Q: What does RPA@r2SCAN give for Hf3TeS2H3Br3 (Cm)?
A: The mixing energy relative to HfSHBr and HfTeHBr in the R3m structure is 6.937 meV/atom.

Q: What does HSE06+D3 give for Hf3Te2SH3Br3 (Cm)?
A: The mixing energy relative to HfSHBr and HfTeHBr in the R3m structure is 0.288 meV/atom.